WNi2 (P6/mmm), (10-10) surface, 3.5 Å film by r2SCAN → WF 4.80 eV
CaBe2Ge2-type SrPd2Sb2 (100), t_film = 11.6 Å by HSE06 → WF 4.07 eV